MACE-MPA-0 (machine-learned potential) gives Ir3RuO8 (Immm) a bulk modulus B_0 of 256 GPa.
r2SCAN+D3(BJ) predicts that In_Sb^{0} (site 1 of 2) in In4Sb3Se (I-42m) (vs. pure elements, 32 atoms/cell) (remark: doubtful: it includes the strain energy of another functional's geometry) has an E_f of -0.42 eV.
r2SCAN+SOC predicts that AlIn4Mg5(101) surface (P4/mmm) (9.4 Å thin film) (remark: doubtful: it includes the strain energy of another functional's geometry) has a surface energy per unit area of 0.72 J/m².
PET-OMat-S (machine-learned potential) predicts that AlAu3Pd4(100) surface (I4/mmm) (4.1 Å thin film) has a surface energy per unit area of 1.15 J/m².
Stillinger-Weber (force field) predicts that Hg3Te5Zn2 (I-4m2) has a bulk modulus B_0 of 46 GPa.
r²SCAN predicts that Mg_Zn^{0} in MgSr5Zn2 (Fmmm) (supercell size: 32 atoms) has a density of electronic states g(E) within roughly 0.4 eV on either side of the Fermi level of 1.058 states/eV per atom.
LDA (VWN) gives Vac_Sc^{0} in Al2Cu4ScTi (P4/mmm) (supercell size: 32 atoms) a density of electronic states g(E) within roughly 0.4 eV on either side of the Fermi level of 0.432 states/eV per atom.
rVV10 gives a sheet of Hf3S4Se6Zr2 (Cm) (layer number N = 1) a hole effective mass (harmonic mean over directions) of 0.205 m₀.
HSE gives Co2CsP2(100) surface (I4/mmm) (3.6 Å thin film) a calculated energy band gap of 0.00 eV.
r²SCAN gives Cl substituting for S in TiSn3S4Te4 (C2/m) (1 in 12) a lattice parameter a of 13.01 Å, a b of 8.499 Å, a c-axis length of 7.354 Å, a mean distance between the dopant and its 3 nearest neighbours of 2.795 Å and a change in average atomic volume of 0.768 %.
HSE predicts that Co_V in bcc V (1/32 substitution) has a substitutional energy of -0.26 eV.
r²SCAN predicts that Nb5Pd2(100) surface (I4/mmm) (4.9 Å thin film) has a ⟨d_NN⟩ of 2.703 Å, a z_max − z_min of the slab's atomic positions of 3.283 Å and a closest atom–atom distance of 2.653 Å.